Calculated properties

HSE06 + SOC gives Zn4TeSe3 (R3m, No. 160) a Seebeck coefficient along a at zero doping and T = 900 K of -203 μV/K and an intrinsic c-axis thermopower at 900 K of -810 μV/K.